1. LaNiAl [P-62m]: SevenNet-0 (machine-learned potential) ΔE$_f$ -0.53 eV atom⁻¹